With perturbation theory (r2SCAN), we obtain for Mg3CdS4 (space group P-43m) a clamped-ion permittivity ε∞ used for AMSET transport calculations of 4.1.